Calculations on In-Ga-O in the amorphous phase (In:Ga at. ratio 1:5) (melt-quench model no. 5, without defects) with LAK ΔSCF on r2SCAN geometries (remark: such values missed their lab check; a learned potential made the glass) yield a Δ[E_B(O 1s) − E_B(In 3d)] (mean binding energies, relative to crystalline In2O3) of 0.44 eV and a change in the mean core-level separation E_b(O 1s) − E_b(Ga 2p) compared with the β-Ga2O3 crystal of -0.13 eV.
Calculations on amorphous In-Ga oxide (In:Ga = 3:1) (defect-free, quenched sample 8) with LAK ΔSCF on r2SCAN geometries (remark: such values missed their lab check; a learned potential made the glass) yield a Δ[E_B(O 1s) − E_B(In 3d)] (mean binding energies, relative to crystalline In2O3) of -0.04 eV and a change in the mean core-level separation E_b(O 1s) − E_b(Ga 2p) compared with the β-Ga2O3 crystal of -0.47 eV.
With HSE06 ΔSCF on r2SCAN geometries, we obtain for amorphous In-Ga oxide (In:Ga = 1:2) (defect-free, quenched sample 5) (remark: such values missed their lab check; a learned potential made the glass) a Δ[E_B(O 1s) − E_B(In 3d)] (mean binding energies, relative to crystalline In2O3) of 0.06 eV and a change in the mean core-level separation E_b(O 1s) − E_b(Ga 2p) compared with the β-Ga2O3 crystal of -0.29 eV.
Calculations on amorphous In-Ga-Zn-O (In:Ga:Zn = 3:2:1) (in the absence of defects) with HSE06 ΔSCF on r2SCAN geometries (remark: such values missed their lab check; a learned potential made the glass) yield a change in the mean O 1s − In 3d binding-energy difference relative to crystalline In2O3, highest of 8 quenched samples of 0.17 eV, a 1σ variation of the shift in mean ΔBE(O 1s − In 3d) across 8 quenched models of 0.07 eV, an average over 8 quenched samples of the change in the mean O 1s less Zn 2p binding-energy difference relative to crystalline ZnO of -0.30 eV, a change in the average core-level binding-energy difference O 1s minus Zn 2p from crystalline ZnO, minimum among 8 quenched samples of -0.38 eV, a change in the mean O 1s − Zn 2p binding-energy difference relative to crystalline ZnO, highest of 8 quenched samples of -0.21 eV and a 1σ variation of the shift in mean ΔBE(O 1s − Zn 2p) across 8 quenched models of 0.06 eV.